[LAK with a full core hole on r2SCAN geometries] low-density amorphous InGaZnO₄ (5.53 g/cm³), O atom (neighbours In at 2.09 Å (which has 6 O), In at 2.09 Å (6 O), In at 2.16 Å (6 O)), quenched structure 3, no defects, broadening of 1 eV, energy axis shifted so the ZnO peak matches experiment (remark: not checked against measurements; a learned potential made the glass): O K-edge XANES peak height (absolute cross section, peak 1 of 2) = 1.29 Mb, absolute height of the 2nd of 2 peaks in the oxygen K-edge absorption spectrum = 0.78 Mb